| crystal | symmetry | case | functional | remark | result | experiment |
|---|---|---|---|---|---|---|
| monoclinic hafnium titanium oxide HfTi₃O₈ | Pm | V(O)× center (site 6 of 8), supercell of 24 atoms | GFN1-xTB (tight binding) | doubtful: it relaxed to a cell whose proportions differ from the given one's by over 8% | computed largest energy gap near the Fermi level 1.049 eV; computed E_LUMO − E_HOMO 0.982 eV | - |
| rhombohedral InAlAsSb | R3m | In(As)× center, pure-element reservoirs, 28-atom supercell | PET-OMat-S (machine-learned potential) | - | formation energy 2.14 eV | - |
| orthorhombic intermetallic TiMoCo | Ima2 | - | PBEsol | - | V/N 13.7 Å³/atom | - |
| tetragonal intermetallic FeCo₃PtNi₃ | P4̄m2 | Mn(Co) center (next to 4 Co, 4 Ni and 4 Pt), site fraction 1/12 | PBEsol | - | average DOS within approximately ±0.4 eV of the Fermi level 1.123 states/eV per atom; spin polarization near E_F -48.00 %; M_tot per cell 40.82 Bohr magnetons; maximum site-projected spin moment 2.994 Bohr magnetons | - |
| InGaSSe | R3m | - | PBE+D3(BJ) | - | formation enthalpy -0.55 eV/atom | - |
| orthorhombic hafnium zirconium nitride HfZrN₂ | Pmma | O(N) center (next to 4 Hf and 2 Zr), site fraction 1/16 | r2SCAN | - | average DOS within approximately ±0.4 eV of the Fermi level 0.240 states/eV per atom | - |
| monoclinic HfSnSe₂S₂ | Cm | - | vdW-DF-cx | - | orientationally averaged effective hole mass (harmonic average) 0.307 m_e | - |
| cubic zirconium titanium cobalt antimonide Zr₃TiCo₄Sb₄ | P4̄3m | - | LAK | - | m_e* 1.78 m_e | - |
| triclinic indium gallium arsenide InGa₂As₃ | P1 | V(Ga)× center (site 1 of 4), pure-element reservoirs, 24-atom supercell | PET-OMAD-S (machine-learned potential) | - | formation energy 2.96 eV | - |
| MnFePtCo | P4mm | (110) surface, 8.2 Å film | LDA | - | average DOS within approximately ±0.2 eV of the Fermi level 0.835 states/eV per atom; spin polarization near E_F -36.36 %; maximum site-projected spin moment 3.768 Bohr magnetons | - |
| α-cristobalite silica(100) | - | d_slab = 5.0 Å | PBE+D3 | - | E_surf 0.84 J/m² | SiO2 (amorphous): mean surface energy = 0.259 J/m² (296 K, surface in air, HF solution calorimetry) |
| petříčekite (copper diselenide) | - | (010)-oriented surface, d_slab = 9.2 Å | PBE | - | electron work function 5.07 eV | - |